First-principles data

* vacant O site near the boundary between non-crystalline La$_2$O$_3$ and non-crystalline SiO$_2$, 4.9 Å deep in the a-La$_2$O$_3$ layer measured from interface 1, bonded to 4 La: HISS (remark: one site in one model; the glass itself may hold the carrier; includes a wider rearrangement of the stack; not converged with the cell's size; the same calculation in HSE06 missed its lab check) thermodynamic charge-state transition energy (+1/0) measured from the valence band top of amorphous La$_2$O$_3$ 4.44 eV